Computed values

Ba2AuN (space group R-3m) by DFT (r2SCAN) => theoretical VBM–CBM gap 0.8 eV
Cd3Be2SSe4 (space group R3m) by DFT-PBEsol => electron band mass 0.13 m_0
SrCaAu2As2 (space group Imm2) by DFT-PBEsol => incompressibility 66 GPa
Mg3Zr2TiN6 (space group C2/m) by hybrid DFT (HSE06) => theoretical minimum direct band gap 2.449 eV
SrFeCoSi2 (space group F222) by rMS-RPBEl => density of states within about 0.4 eV of the Fermi energy 0.592 states/eV per atom
ordered AlAs0.625Sb0.375 (space group R3m) by hybrid DFT (HSE06) => theoretical minimum direct band gap 1.314 eV
PdCu4Sb (space group F-43m) by DFT-PBEsol => minimum optical phonon frequency ω_min at the Γ point (imaginary modes negative) 39.10 cm-1
Sr2CoO3 (space group Immm), in the Ca2CoO3 lattice by DFT-PBEsol => minimum optical phonon frequency ω_min at the Γ point (imaginary modes negative) 139.6 cm-1